DFT results

[DFT-PBEsol] CdHgSeTe [P3m1], Ga substituting for Cd, 1 in 9: lattice parameter along the a axis = 4.470 Å, cell parameter along the c axis = 7.259 Å, mean distance between the dopant and its 4 nearest neighbours = 2.595 Å, volume change per atom = -0.270 %
[DFT (r2SCAN)] CdZn2O3 [No. 8], Mn substitutional on Zn (site 4 of 4), 8.33% Mn: lattice parameter along the a axis = 12.34 Å, cell parameter along the b axis = 3.347 Å, cell parameter along the c axis = 7.980 Å, mean distance between the dopant and its 4 nearest neighbours = 2.023 Å, volume change per atom = 0.598 %
[DFT-PBEsol] AlBN2 [No. 156], Zn substitutional on B, under -1% of biaxial strain in the (0001) plane, 1 in 9: lattice parameter along the a axis = 2.823 Å, cell parameter along the c axis = 4.746 Å, mean distance between the dopant and its 4 nearest neighbours = 1.969 Å, volume change per atom = 1.375 %
[DFT (r2SCAN)] cristobalite-type boron phosphate: lattice parameter along the a axis = 4.354 Å, cell parameter along the c axis = 6.661 Å; vs experimental value: a = 4.341, c = 6.653 Å (H0_7)
[DFT-PBEsol] MnSe (manganese selenide) [No. 166], P substitutional on Se, 1 in 14: lattice parameter along the a axis = 3.730 Å, cell parameter along the c axis = 9.030 Å, mean distance between the dopant and its 6 nearest neighbours = 2.384 Å, volume change per atom = -2.792 %
[DFT-PBE] rocksalt lanthanum monoselenide [No. 225]: lattice parameter along the a axis = 6.106 Å, mass per unit volume = 6.356 g/cm3, mean nearest-neighbour (NN) spacing = 3.053 Å, minimum atomic pair distance r_min = 3.053 Å; vs experimental value: a = 6.066 Å (NaCl type)
[DFT (r2SCAN)] elpasolite Cs2LiYCl6 [Fm-3m], Tl substituting for Cs, 1 in 8: lattice parameter along the a axis = 10.46 Å, mean distance between the dopant and its 12 nearest neighbours = 3.660 Å, volume change per atom = -0.824 %
[DFT-PBE] Ti2Pt2AlP [No. 160], Au substitutional on Pt (next to 1 Al, 3 P and 4 Ti), 1 in 8: lattice parameter along the a axis = 4.208 Å, cell parameter along the c axis = 20.70 Å, mean distance between the dopant and its 8 nearest neighbours = 2.647 Å, volume change per atom = 1.238 %
[DFT-PBEsol] GeSb2Se2Te2 [No. 166], As substitutional on Se, 1 in 8: lattice parameter along the a axis = 4.096 Å, cell parameter along the c axis = 37.93 Å, mean distance between the dopant and its 6 nearest neighbours = 2.871 Å, volume change per atom = -0.560 %
[DFT-PBE] IrNiGe2 [No. 31]: lattice parameter along the a axis = 3.632 Å, cell parameter along the b axis = 5.388 Å, cell parameter along the c axis = 6.140 Å, mass per unit volume = 10.95 g/cm3, mean nearest-neighbour (NN) spacing = 2.430 Å, minimum atomic pair distance r_min = 2.430 Å
[DFT (r2SCAN)] Pt3CuAl4 [No. 146], Li substitutional on Cu, 1 in 4: lattice parameter along the a axis = 6.853 Å, cell parameter along the c axis = 8.441 Å, mean distance between the dopant and its 7 nearest neighbours = 2.649 Å, volume change per atom = 0.318 %
[DFT-PBE] Sc3In2N5 [C2/m], Zr substituting for Sc (site 1 of 2), 1 in 9: lattice parameter along the a axis = 10.76 Å, cell parameter along the b axis = 3.266 Å, cell parameter along the c axis = 7.978 Å, mean distance between the dopant and its 6 nearest neighbours = 2.255 Å, volume change per atom = 0.540 %
[DFT-PBEsol] TiSi2 [C2/c], As substituting for Si (12-fold site), 1 in 20: lattice parameter along the a axis = 3.519 Å, cell parameter along the b axis = 13.42 Å, cell parameter along the c axis = 3.561 Å, mean distance between the dopant and its 12 nearest neighbours = 2.789 Å, volume change per atom = 0.712 %
[DFT (LDA)] ScLaBiAlO6 [R3], Zn substituting for Al, 1 in 4: lattice parameter along the a axis = 5.516 Å, cell parameter along the c axis = 13.56 Å, mean distance between the dopant and its 6 nearest neighbours = 2.046 Å, volume change per atom = 1.524 %
[PBE+D3(BJ)] TiSn2S5Se [No. 156], P substitutional on S (site 2 of 5), 1 in 20: lattice parameter along the a axis = 3.594 Å, cell parameter along the c axis = 17.38 Å, mean distance between the dopant and its 3 nearest neighbours = 2.590 Å, volume change per atom = -0.363 %
[DFT-PBEsol] NbMo3CN3 [No. 156], O substitutional on N (site 2 of 3), 1 in 12: lattice parameter along the a axis = 2.879 Å, cell parameter along the c axis = 11.39 Å, mean distance between the dopant and its 6 nearest neighbours = 2.249 Å, volume change per atom = 0.476 %
[rVV10] ScGe2SbTe5 [No. 156]: lattice parameter along the a axis = 4.284 Å, cell parameter along the c axis = 17.28 Å, mass per unit volume = 5.743 g/cm3, mean nearest-neighbour (NN) spacing = 2.963 Å, mean Ge–neighbor distance (6 nearest neighbors) = 3.058 Å
[DFT-PBE] ordered Mg0.5Zn0.5F2 [No. 113]: lattice parameter along the a axis = 4.745 Å, cell parameter along the c axis = 6.275 Å, mass per unit volume = 3.896 g/cm3, mean nearest-neighbour (NN) spacing = 2.026 Å, minimum atomic pair distance r_min = 2.020 Å
[DFT-PBE] ordered Cd0.5Zn0.5Se [No. 31]: lattice parameter along the a axis = 4.198 Å, cell parameter along the b axis = 8.464 Å, cell parameter along the c axis = 5.956 Å, mass per unit volume = 5.268 g/cm3, mean nearest-neighbour (NN) spacing = 2.527 Å, mean Zn–neighbor distance (4 nearest neighbors) = 2.501 Å
[DFT-PBE] Ga2Al2GeO8 [No. 8]: lattice parameter along the a axis = 12.16 Å, cell parameter along the b axis = 2.995 Å, cell parameter along the c axis = 9.389 Å
[DFT-PBEsol] Zr2HfGeO8 [No. 82]: lattice parameter along the a axis = 4.988 Å, cell parameter along the c axis = 10.41 Å
[DFT (r2SCAN)] Mg2SiO4 (magnesium orthosilicate) [No. 164]: lattice parameter along the a axis = 5.939 Å, cell parameter along the c axis = 4.777 Å
[DFT-PBEsol] MgGa2GeN4 [Pmm2], under +2% of biaxial strain in the (001) plane (on the ordered crystal's own axes): lattice parameter along the a axis = 3.248 Å, cell parameter along the b axis = 6.614 Å, cell parameter along the c axis = 4.399 Å
[DFT-PBEsol] RhNiAs [P4/nmm]: lattice parameter along the a axis = 3.557 Å, cell parameter along the c axis = 6.108 Å, mass per unit volume = 10.17 g/cm3, mean nearest-neighbour (NN) spacing = 2.354 Å, minimum atomic pair distance r_min = 2.351 Å; vs experimental value: a = 3.565, c = 6.161 Å (tetragonal, Cu2Sb type), density 10.09 g/cm³ (zaccariniite)
[PBE+D3(BJ)] ordered SnS1.75Se0.25 [No. 156], Cl substitutional on S (site 7 of 7), 1 in 21: lattice parameter along the a axis = 3.701 Å, cell parameter along the c axis = 23.39 Å, mean distance between the dopant and its 3 nearest neighbours = 2.776 Å, volume change per atom = 1.077 %
[DFT-PBE] ordered Hg0.5Zn0.5S0.5Se0.5 [No. 156]: lattice parameter along the a axis = 4.135 Å, cell parameter along the c axis = 6.793 Å, mass per unit volume = 6.222 g/cm3, mean nearest-neighbour (NN) spacing = 2.448 Å, mean S–neighbor distance (4 nearest neighbors) = 2.521 Å
[DFT-PBE] Tc [Fm-3m]: lattice parameter along the a axis = 3.868 Å, mass per unit volume = 11.23 g/cm3, mean nearest-neighbour (NN) spacing = 2.735 Å, minimum atomic pair distance r_min = 2.735 Å; vs experimental value: Tc (hexagonal, P63/mmc): density 11.5 g/cm³ (293.15 K)
[DFT-PBEsol] LiZn [No. 221]: lattice parameter along the a axis = 3.039 Å, mass per unit volume = 4.277 g/cm3, mean nearest-neighbour (NN) spacing = 2.632 Å, minimum atomic pair distance r_min = 2.632 Å
[DFT-PBE] A15 Mo3Ga [Pm-3n]: lattice parameter along the a axis = 4.959 Å; vs experimental value: a = 4.932 Å (cubic)
[DFT-PBEsol] Mg4GaBi [R-3m], Ag substituting for Mg (10-fold site), 1 in 16: lattice parameter along the a axis = 4.635 Å, cell parameter along the c axis = 23.74 Å, mean distance between the dopant and its 10 nearest neighbours = 3.020 Å, volume change per atom = -0.856 %
[DFT-PBEsol] CuNiZn2 [P4/mmm] (remark: doubtful): lattice parameter along the a axis = 2.649 Å, cell parameter along the c axis = 3.398 Å
[DFT (r2SCAN)] MgSiAs2O8 [No. 38]: lattice parameter along the a axis = 5.798 Å, cell parameter along the b axis = 6.396 Å, cell parameter along the c axis = 7.230 Å